Calculated properties

HSE06 on r²SCAN geometries predicts that an O atom (bonded to 2 Ga and 2 Zn; to 1 Ga and 2 Zn without the defect; 3.17 Å from the defect) at an O vacancy (charge 0; the missing O was bonded to 1 Ga and 3 Zn; nearest metals Ga at 1.4 Å, Zn at 2.0 Å, Zn at 2.4 Å, Zn at 2.5 Å and Ga at 3.4 Å) in gallium zinc oxide (amorphous, 1 Ga per 2 Zn) (remark: such values missed their lab check; a learned potential made the glass; includes a lasting rearrangement of the glass) has an oxygen-17 quadrupolar coupling C_Q of 3.53 MHz. r2SCAN predicts that an O atom (neighbours Ga at 1.96 Å (which has 4 O), Ga at 1.98 Å (4 O), Zn at 1.98 Å (4 O), Zn at 2.24 Å (4 O); 2.81 Å from the defect) at an O vacancy (charge +2; the missing O was bonded to 2 Ga and 2 Zn; nearest metals Zn at 2.1 Å, Ga at 2.5 Å, Zn at 2.5 Å, Ga at 3.3 Å and Ga at 3.3 Å) in amorphous oxide with a metal composition of In:Ga:Zn = 1:3:6 (remark: such values missed their lab check; a learned potential made the glass; includes a lasting rearrangement of the glass) has an oxygen-17 quadrupolar coupling C_Q of 3.36 MHz and an asymmetry η_Q of the quadrupole coupling tensor of 0.63.